Computed values

r2SCAN gives hydrogen in an interstitial position in LiAu14Zn10In3 (P1, triclinic) a H–host binding energy for a single guest atom of -0.69 eV, a ΔV on adding one H atom of 2.6 Å^3 and a net spin moment change of the simulation cell after inserting one hydrogen atom of 0.00 Bohr magnetons.
r2SCAN gives hydrogen in an interstitial position in Y3NiPd (C2/m, monoclinic) a H–host binding energy for a single guest atom of 1.02 eV, a ΔV on adding one H atom of 1.5 Å^3 and a net spin moment change of the simulation cell after inserting one hydrogen atom of -0.74 Bohr magnetons.
r2SCAN gives interstitial H in Ni16Si31B (I-43m) a H–host binding energy for a single guest atom of -0.26 eV, a ΔV on adding one H atom of 5.8 Å^3 and a net spin moment change of the simulation cell after inserting one hydrogen atom of 0.00 Bohr magnetons.
r2SCAN gives interstitial H in MnFeGe (P-62m) a H–host binding energy for a single guest atom of -0.18 eV, a ΔV on adding one H atom of 0.8 Å^3, a net spin moment change of the simulation cell after inserting one hydrogen atom of -0.87 Bohr magnetons and a loss of net moment upon insertion of a single hydrogen atom of 0.87 Bohr magnetons.
PBEsol gives hydrogen in an interstitial position in NiAlGe (F-43m, cubic) a H–host binding energy for a single guest atom of -0.58 eV, a ΔV on adding one H atom of 3.1 Å^3 and a net spin moment change of the simulation cell after inserting one hydrogen atom of 0.00 Bohr magnetons.
r2SCAN predicts that hydrogen in an interstitial position in Sc3NbC3 (Pm-3m, cubic) has a H–host binding energy for a single guest atom of 1.05 eV, a ΔV on adding one H atom of 0.3 Å^3 and a net spin moment change of the simulation cell after inserting one hydrogen atom of 0.00 Bohr magnetons.
r2SCAN gives interstitial H in Fe8Co2Ge (C2/m) a H–host binding energy for a single guest atom of -0.34 eV, a ΔV on adding one H atom of 3.1 Å^3, a net spin moment change of the simulation cell after inserting one hydrogen atom of 0.13 Bohr magnetons and a loss of net moment upon insertion of a single hydrogen atom of -0.13 Bohr magnetons.
r2SCAN gives hydrogen in an interstitial position in Ru3RhSi4 (Im-3m, cubic) a H–host binding energy for a single guest atom of -1.63 eV, a ΔV on adding one H atom of 4.1 Å^3 and a net spin moment change of the simulation cell after inserting one hydrogen atom of 0.00 Bohr magnetons.